Compound & Space group & System & Method & Transverse strain along [010] at 15% tensile strain [%] & Transverse strain along [010] at 17.5% tensile strain [%] & Transverse strain along [010] at 20% tensile strain [%] \\
\hline
W (tungsten) & Im-3m & periodically ordered alloy containing 1 Sn_W per 16 W lattice sites, charge-neutral W$_{15}$Sn cell with Pm-3m symmetry, uniaxial tensile loading along [100], all other stress components relaxed to zero & r2SCAN meta-GGA & -4.8 & -5.7 & -6.8 \\